Formula	System	Method	Remark	Passivation reaction energy (negative if exothermic) exchanging atoms with F2 molecules and O2 molecules (Fermi level at mid-gap of Si0.75Ge0.25) [eV]
O dangling bond (backed by one Si) with F in place of the O near the interface of SiO2 on Si0.75Ge0.25(110) strained to Si	5.8 Å from interface 1 on the amorphous SiO<sub>2</sub> side	HISS	one site in one model; not checked against measurements	-2.89